Computed values

Calculations on an O atom (of a hydroxyl; neighbours Ga at 1.86 Å (which has 5 O), In at 2.17 Å (6 O); H at 1.035 Å; 1.03 Å from the defect) at interstitial H (charge +1; as a hydroxyl; nearest metals Ga at 2.3 Å, Zn at 2.6 Å, In at 2.8 Å, In at 2.9 Å and In at 3.0 Å) in amorphous-phase InGaZnO4 with r²SCAN with a full core hole (remark: such values missed their lab check; a learned potential made the glass; includes a lasting rearrangement of the glass) yield a defect-induced shift of the same atom's O K-edge onset of 1.07 eV and an O K-edge XANES centroid shift (same atom, with defect minus without) of 0.97 eV. Calculations on tris(dimethylamino)(methyl)silane adsorbed on amorphous SiO2 with 4.1 OH per nm² (1.45 nm² cell) with HSE06-D3(BJ)//r²SCAN+rVV10 (remark: not checked against measurements; one patch of a glass that a learned potential made; the slab has a lower form) yield a molecular adsorption energy (negative if bound) of -1.28 eV.